First-principles data

r²SCAN gives a Ga atom (neighbours O at 1.80, 1.86 and 1.88 Å; H at 1.64 Å; nearest metal Zn at 2.98 Å; 1.64 Å from the defect) at an O vacancy holding two H (charge +2; as one H on metal and a hydroxyl; the missing O was bonded to 2 Ga and 1 Zn; nearest metals Ga at 1.7 Å, Ga at 1.9 Å, In at 4.0 Å, Ga at 4.0 Å and Zn at 4.2 Å) in amorphous InGaZnO4 of low density (5.24 g/cm³) (remark: such values missed their lab check; a learned potential made the glass; the sign means little, as η is near 1) a quadrupole interaction constant C_Q of the ⁷¹Ga nucleus of 13.5 MHz and an electric field gradient asymmetry parameter of 0.91.